Simulation summary

Formula; Space group; Functional; Result
Y2Zn3Al; Imm2, no. 44; DFT (r2SCAN); "unscreened plasma energy of free electrons 4.80 eV; least unscreened plasma energy over polarisations 4.18 eV; lowest plasmon 13.37 eV; plasmonic quality −ε1/ε2 at 633 nm 0.82; sunlight absorbed by an opaque piece 37 %; daylight through a 10 nm film 52 %"
TbOsGa3; Pm-3m; DFT (r2SCAN); "unscreened plasma energy of free electrons 3.56 eV; sunlight absorbed by an opaque piece 48 %; daylight through a 10 nm film 21 %; mean interband ε2 from 800 to 2500 nm 21"
MgMn3Fe3P4; P-6m2; DFT (r2SCAN); "unscreened plasma energy of free electrons 2.09 eV; least unscreened plasma energy over polarisations 1.88 eV; lowest plasmon 21.06 eV; sunlight absorbed by an opaque piece 48 %; daylight through a 10 nm film 21 %; width of hyperbolic range 0.00 eV"
Sc3IrCu2; P-3m1, no. 164; DFT (r2SCAN); "unscreened plasma energy of free electrons 4.15 eV; least unscreened plasma energy over polarisations 3.94 eV; lowest plasmon 13.27 eV; plasmonic quality −ε1/ε2 at 633 nm 0.04; sunlight absorbed by an opaque piece 43 %; daylight through a 10 nm film 41 %"
PtSn2; Pnnm; DFT (r2SCAN); "unscreened plasma energy of free electrons 6.19 eV; least unscreened plasma energy over polarisations 5.83 eV; lowest plasmon 14.31 eV; sunlight absorbed by an opaque piece 37 %; daylight through a 10 nm film 30 %; width of hyperbolic range 0.00 eV"
CaPtGeSi; Cmcm; DFT (r2SCAN); "unscreened plasma energy of free electrons 5.00 eV; least unscreened plasma energy over polarisations 3.40 eV; lowest plasmon 16.63 eV; plasmonic quality −ε1/ε2 at 633 nm 0.13; sunlight absorbed by an opaque piece 44 %; daylight through a 10 nm film 42 %"
Ba3SrZn4; P4/mmm; DFT (r2SCAN); "unscreened plasma energy of free electrons 4.37 eV; least unscreened plasma energy over polarisations 3.87 eV; lowest plasmon 8.64 eV; plasmonic quality −ε1/ε2 at 633 nm 0.38; sunlight absorbed by an opaque piece 34 %; daylight through a 10 nm film 35 %"
CaPdBi3; Amm2; r2SCAN+rVV10; "unscreened plasma energy of free electrons 3.93 eV; least unscreened plasma energy over polarisations 2.93 eV; lowest plasmon 12.16 eV; plasmonic quality −ε1/ε2 at 633 nm 0.49; sunlight absorbed by an opaque piece 34 %; daylight through a 10 nm film 26 %"
YSc2Zn2; P4/mbm, no. 127; DFT (r2SCAN); "unscreened plasma energy of free electrons 2.54 eV; least unscreened plasma energy over polarisations 1.84 eV; lowest plasmon 12.72 eV; plasmonic quality −ε1/ε2 at 633 nm 0.60; sunlight absorbed by an opaque piece 39 %; daylight through a 10 nm film 42 %"
cubic Laves phase ZrV2; -; DFT (r2SCAN); "unscreened plasma energy of free electrons 3.38 eV; lowest plasmon 9.67 eV; plasmonic quality −ε1/ε2 at 633 nm 0.02; sunlight absorbed by an opaque piece 37 %; daylight through a 10 nm film 15 %; mean interband ε2 from 800 to 2500 nm 43"
Li2AuCd2; C2/m, no. 12; DFT (r2SCAN); "unscreened plasma energy of free electrons 7.17 eV; least unscreened plasma energy over polarisations 6.01 eV; lowest plasmon 7.74 eV; plasmonic quality −ε1/ε2 at 633 nm 1.9; sunlight absorbed by an opaque piece 20 %; daylight through a 10 nm film 42 %"
La2Ir7; R-3m, no. 166; DFT (r2SCAN); "unscreened plasma energy of free electrons 3.00 eV; least unscreened plasma energy over polarisations 2.58 eV; plasmonic quality −ε1/ε2 at 633 nm 0.21; sunlight absorbed by an opaque piece 34 %; daylight through a 10 nm film 15 %; width of hyperbolic range 0.00 eV"
YAg2Al5; Immm, no. 71; DFT (r2SCAN); "unscreened plasma energy of free electrons 4.78 eV; least unscreened plasma energy over polarisations 3.98 eV; lowest plasmon 14.15 eV; plasmonic quality −ε1/ε2 at 633 nm 0.07; sunlight absorbed by an opaque piece 35 %; daylight through a 10 nm film 12 %"
Ba2GaAsP; Pmmn, no. 59; r2SCAN+rVV10; "unscreened plasma energy of free electrons 3.38 eV; least unscreened plasma energy over polarisations 1.23 eV; lowest plasmon 10.49 eV; interband onset 0.67 eV; sunlight absorbed by an opaque piece 64 %; daylight through a 10 nm film 51 %"
In15Sn4Bi; P4/mmm, no. 123; DFT (r2SCAN); "unscreened plasma energy of free electrons 8.10 eV; lowest plasmon 11.46 eV; plasmonic quality −ε1/ε2 at 633 nm 1.6; sunlight absorbed by an opaque piece 12 %; daylight through a 10 nm film 13 %; width of hyperbolic range 0.00 eV"
Ti3SnC2 MAX phase; -; DFT (r2SCAN); "unscreened plasma energy of free electrons 4.00 eV; least unscreened plasma energy over polarisations 3.46 eV; lowest plasmon 16.21 eV; sunlight absorbed by an opaque piece 47 %; daylight through a 10 nm film 25 %; width of hyperbolic range 0.00 eV"
VRh6Zn5; Cmmm, no. 65; DFT (r2SCAN); "unscreened plasma energy of free electrons 3.96 eV; least unscreened plasma energy over polarisations 3.52 eV; lowest plasmon 18.70 eV; plasmonic quality −ε1/ε2 at 633 nm 0.01; sunlight absorbed by an opaque piece 39 %; daylight through a 10 nm film 16 %"
ScMgIrPt; F-43m, no. 216; DFT (r2SCAN); "unscreened plasma energy of free electrons 4.06 eV; lowest plasmon 12.07 eV; plasmonic quality −ε1/ε2 at 633 nm 0.89; sunlight absorbed by an opaque piece 31 %; daylight through a 10 nm film 37 %; mean interband ε2 from 800 to 2500 nm 58"
Mg2Pd3P; R-3m, no. 166; DFT (r2SCAN); "unscreened plasma energy of free electrons 5.19 eV; least unscreened plasma energy over polarisations 4.44 eV; lowest plasmon 13.23 eV; plasmonic quality −ε1/ε2 at 633 nm 0.47; sunlight absorbed by an opaque piece 41 %; daylight through a 10 nm film 30 %"
ScPt2Zn4; P42/mnm, no. 136; DFT (r2SCAN); "unscreened plasma energy of free electrons 5.02 eV; least unscreened plasma energy over polarisations 4.52 eV; lowest plasmon 12.36 eV; plasmonic quality −ε1/ε2 at 633 nm 0.39; sunlight absorbed by an opaque piece 37 %; daylight through a 10 nm film 28 %"
La5Ru3In2; I213, no. 199; DFT (r2SCAN); "unscreened plasma energy of free electrons 1.58 eV; lowest plasmon 11.09 eV; sunlight absorbed by an opaque piece 44 %; daylight through a 10 nm film 18 %; mean interband ε2 from 800 to 2500 nm 34"
YThOsGa; Amm2; DFT (r2SCAN); "unscreened plasma energy of free electrons 3.69 eV; least unscreened plasma energy over polarisations 2.78 eV; lowest plasmon 14.41 eV; plasmonic quality −ε1/ε2 at 633 nm 0.03; sunlight absorbed by an opaque piece 40 %; daylight through a 10 nm film 21 %"
Ta5Cr4Ru; P4/mmm, no. 123; DFT (r2SCAN); "unscreened plasma energy of free electrons 4.60 eV; least unscreened plasma energy over polarisations 3.33 eV; lowest plasmon 22.65 eV; sunlight absorbed by an opaque piece 41 %; daylight through a 10 nm film 17 %; width of hyperbolic range 0.00 eV"
MoPdP2; P63/mmc, no. 194; DFT (r2SCAN); "unscreened plasma energy of free electrons 3.16 eV; least unscreened plasma energy over polarisations 2.98 eV; lowest plasmon 20.57 eV; sunlight absorbed by an opaque piece 50 %; daylight through a 10 nm film 22 %; width of hyperbolic range 0.00 eV"